| formula | space group | system | method | remark | result |
|---|---|---|---|---|---|
| Sc₃Hf₅N₈ | R3̄m, #166 | - | r2SCAN | - | density of states within about 0.4 eV of the Fermi level 0.249 states/eV per atom |
| ordered In₁.₅Ga₁.₅S₄ | Imm2, #44 | neutral point defect V_{In} (4-fold site), 28-atom supercell, elemental reference states | SevenNet-l3i5 (machine-learned potential) | - | defect formation energy -0.12 eV |
| Sr₂LaNbN₄ | Pmn2₁, #31 | neutral point defect Srᵢ, calculated in a cell of 32 atoms | PBEsol | doubtful | net spin moment of the cell 0.214 μB; largest spin moment on one atom 0.010 μB |
| Na₆LaLuAs₄ | C2/m, #12 | - | PBEsol | - | mean distance from La to its 6 nearest neighbours 3.136 Å; mean distance from Lu to its 6 nearest neighbours 3.064 Å |
| Mn2TiCrTe6 | R3 | Bi substituting for Mn (next to 6 Te and 1 Ti), 1 in 8 | mBEEF | - | density of states within about 0.4 eV of the Fermi level 0.464 states/eV per atom; spin polarisation near the Fermi level 7.84 %; net spin moment of the cell 7.375 μB; largest spin moment on one atom 4.002 μB |
| VSnO4 | Cmmm | - | PBEsol | - | bulk modulus 221 GPa |
| ordered Hg₀.₅Zn₀.₅O (112̄0) surface | R3̄m, #166 | 6.4 Å thick | r2SCAN+D4 | - | ionization potential 5.95 eV |
| GaAl₂As₃ (100) surface | Pmn2₁, #31 | 12.1 Å thick | r2SCAN | - | ionization potential 5.47 eV |
| Pt₂PdIn₄ | - | (10-11) film, ~7 Å thick, indexed on the ordered crystal's axes | HSE06 | - | calculated band gap 0.00 eV |
| Ga6N2P3As | P3m1 | Te substituting for As, 1 in 4 | r2SCAN | doubtful | substitution energy 1.28 eV |
| La3Sc2Ge3 | P63/mcm | Lu substituting for Sc, 1 in 8 | r2SCAN | - | substitution energy -0.05 eV |
| TiMo₃S₆Te₂ | P1, #1 | - | r2SCAN+D3(BJ) | - | density of states within about 0.4 eV of the Fermi level 0.348 states/eV per atom |